Calculated properties

| Compound | Symmetry | System | Theory | Result |
|---|---|---|---|---|
| IrNb | #62 | - | vdW-DF | electronic DOS in a window of about ±0.4 eV centered on the Fermi energy 0.725 states/eV per atom |
| Ta14WMo | P4/mmm | neutral H interstitial, 32-atom cell | r2SCAN | electronic DOS in a window of about ±0.4 eV centered on the Fermi energy 1.091 states/eV per atom |
| Ge4C | R-3m | - | HISS | electronic DOS in a window of about ±0.4 eV centered on the Fermi energy 0.048 states/eV per atom |
| Cr9Ta4 | #166 | neutral tantalum vacancy (16-fold site), 52-atom cell | OFR2 | electronic DOS in a window of about ±0.4 eV centered on the Fermi energy 0.911 states/eV per atom |
| In9Zr2 | #147 | neutral zirconium vacancy, 33-atom cell | HSE06 | electronic DOS in a window of about ±0.4 eV centered on the Fermi energy 0.339 states/eV per atom |
| Ba2CaPt7B2 | C2/m | - | PBEsol | electronic DOS in a window of about ±0.4 eV centered on the Fermi energy 0.238 states/eV per atom |
| InPdTi2 | #123 | neutral palladium vacancy, 32-atom cell | HSE12s | electronic DOS in a window of about ±0.4 eV centered on the Fermi energy 0.885 states/eV per atom |
| AlAuCaSr | #38 | neutral calcium vacancy, 24-atom cell | HISS | electronic DOS in a window of about ±0.4 eV centered on the Fermi energy 0.581 states/eV per atom |
| Pd4SrSi2 | #136 | neutral palladium vacancy, 28-atom cell | PBEsol | electronic DOS in a window of about ±0.4 eV centered on the Fermi energy 0.450 states/eV per atom |
| Y4RhAl | F-43m | Ge substituting for Al, 1 in 4 | r2SCAN | electronic DOS in a window of about ±0.4 eV centered on the Fermi energy 0.772 states/eV per atom |
| diyttrium carbide electride | #166 | - | LDA | electronic DOS in a window of about ±0.4 eV centered on the Fermi energy 0.851 states/eV per atom |
| Hf4TaNb3N8 | Pm | - | HSE06 | electronic DOS in a window of about ±0.4 eV centered on the Fermi energy 0.176 states/eV per atom |
| WNb2TaSe8 | #25 | neutral oxygen at an interstitial site, 24-atom cell | rVV10 | electronic DOS in a window of about ±0.4 eV centered on the Fermi energy 0.491 states/eV per atom |
| Fe11Si5 | #221 | ruthenium replacing silicon (site 3 of 3), 1 in 10 | PBEsol | electronic DOS in a window of about ±0.4 eV centered on the Fermi energy 0.893 states/eV per atom; near-EF spin polarization 28.41 %; net spin magnetisation per cell 27.93 μB; largest local spin magnetic moment μ_spin 2.566 μB |
| FeSi | Pm-3m | - | LDA | electronic DOS in a window of about ±0.4 eV centered on the Fermi energy 0.493 states/eV per atom |
| BiNbMg14 | #187 | neutral magnesium vacancy (next to 1 Bi, 10 Mg and 1 Nb), 48-atom cell | r2SCAN | electronic DOS in a window of about ±0.4 eV centered on the Fermi energy 0.459 states/eV per atom |
| h-gallium telluride | - | cobalt replacing gallium, 1 in 16 | rVV10 | electronic DOS in a window of about ±0.4 eV centered on the Fermi energy 0.147 states/eV per atom; near-EF spin polarization -3.09 %; net spin magnetisation per cell 2.003 μB; largest local spin magnetic moment μ_spin 1.670 μB |
| HgCu2GeSe2Te2 | #5 | - | SOGGA | electronic DOS in a window of about ±0.4 eV centered on the Fermi energy 0.154 states/eV per atom |
| Bi2GaHf6 | #189 | neutral hafnium vacancy (11-fold site), 27-atom cell | rev-vdW-DF2 | electronic DOS in a window of about ±0.4 eV centered on the Fermi energy 0.573 states/eV per atom |
| Co3SrGe2 | #191 | palladium replacing cobalt, 1 in 18 | r2SCAN | electronic DOS in a window of about ±0.4 eV centered on the Fermi energy 0.691 states/eV per atom |
| Mo4WCr7V2Ta2 | #121 | - | vdW-DF-cx | electronic DOS in a window of about ±0.4 eV centered on the Fermi energy 0.626 states/eV per atom |
| WHfC | #157 | neutral tungsten self-interstitial, 27-atom cell | vdW-DF3-opt1 | electronic DOS in a window of about ±0.4 eV centered on the Fermi energy 0.452 states/eV per atom |
| PtIrHf6 | #200 | - | r2SCAN-L | electronic DOS in a window of about ±0.4 eV centered on the Fermi energy 1.075 states/eV per atom |
| ZrOsAs | P31m | neutral C interstitial, 27-atom cell | MS-PBEl | electronic DOS in a window of about ±0.4 eV centered on the Fermi energy 0.376 states/eV per atom |